Calculated properties

Task: estimate the r²SCAN+D3(BJ) result for CaMgSbI in R-3m, no. 166.
Answer: mean electron effective mass 0.38 m_e

Q: What does SevenNet-0 (machine-learned potential) give for HfZn3AlGa2 in C2/m, no. 12?
A: The bulk modulus is 77 GPa.

Task: estimate the PET-OMat-S (machine-learned potential) result for CaMg5ZnCu in Imm2.
Answer: shear modulus (Hill average) 16.50 GPa, Young's modulus (Hill average) 43.19 GPa, highest zone-centre vibration of the computed cell 271.9 cm⁻¹, Poisson's ratio (Hill average) 0.308, longitudinal speed of sound in a polycrystal 4.695 km/s and transverse speed of sound in a polycrystal 2.471 km/s

Task: estimate the r²SCAN+rVV10 result for a two-dimensional (2D) nanosheet of VTe2 (vanadium ditelluride) in R3m, no. 160 (4 layers) (remark: doubtful).
Answer: ionization energy 5.14 eV

Task: estimate the r2SCAN result for a neutral Sc-on-Al antisite defect in ScV2AlO6 in R3, no. 146 (40-atom cell, from the pure elements) (remark: doubtful: the run may have ended in a false, metastable or unconverged electronic or spin state).
Answer: formation energy -1.58 eV

Task: estimate the PBEsol result for Fe9Al2Ga in P-3m1, no. 164.
Answer: energy of mixing from Fe3Ga and Fe3Al in the Pm-3m structure 1.218 meV/atom, Poisson's ratio (Hill average) 0.353, longitudinal speed of sound in a polycrystal 5.946 km/s, transverse speed of sound in a polycrystal 2.837 km/s and elastic Debye temperature 418.8 K

Q: What does r2SCAN give for Sc4AsTeSe3 in Cm, no. 8?
A: The mean distance from Se to its 5 nearest neighbours is 2.777 Å and the mean distance from Te to its 5 nearest neighbours is 2.875 Å.

Task: estimate the optB88-vdW result for a neutral Sn vacancy in YPdSn in P31m, no. 157 (27-atom cell, from the pure elements) (remark: doubtful: it includes the strain energy of another functional's geometry).
Answer: formation energy 2.30 eV